- Bi2 Ge1 Te4, As_{Te} (next to 3 Bi) in a sheet, 1 out of 16: DFT (PBE) lattice parameter along the a axis 4.304 Å, thickness d from the bottommost to the topmost atom 11.40 Å, mean dopant–neighbour distance over the 3 closest atoms 2.829 Å, ΔA_atom/A_atom -1.465 %